{"compound": "NiCo5Ir", "space_group": "Cmmm, No. 65", "system": "(100) plane strained biaxially by +1%", "method": "r²SCAN", "net magnetization [μB per atom]": 1.53}